Calculated properties

(100) monoclinic Cs2SnO2 surface [P21/c, no. 14]
functional: r²SCAN+rVV10
surface formation energy: 0.27 J m⁻²

(001) tetragonal KHf8Os6Au4 surface [P4/mmm, no. 123], terminated at a different atomic plane
functional: DFT-r2SCAN
surface formation energy: 0.45 J m⁻²

(110) cubic Sr2PdPt surface [Fm-3m, no. 225]
functional: DFT-PBE
surface formation energy: 0.60 J m⁻²

MgPd2Tl [Fm-3m], (331) surface
functional: r²SCAN+rVV10
surface formation energy: 1.29 J m⁻²